Simulation summary

Q: What does r2SCAN give for a neutral Au vacancy defect (12-fold site) in CaAu₁₀Cu₂ (P1̄, #2) (26-atom cell, from the pure elements)?
A: The formation enthalpy is 0.84 eV.

Q: What does r2SCAN+rVV10 give for a neutral S-on-Sn antisite (site 3 of 3) in HfSn3S6Se2 (P3m1) (36-atom cell, from the pure elements) (remark: doubtful: it includes the strain energy of another functional's geometry)?
A: The formation enthalpy is 3.45 eV.

Q: What does MACE-MPA-0+D3(BJ) (machine-learned potential) give for a neutral Al vacancy in AlBN2 (R3m) (64-atom cell, from the pure elements)?
A: The formation enthalpy is 4.87 eV.

Q: What does r2SCAN give for a neutral Fe vacancy defect in Ta₅Mo₄Fe (P4/mmm, #123) (40-atom cell, from the pure elements)?
A: The formation enthalpy is 2.37 eV.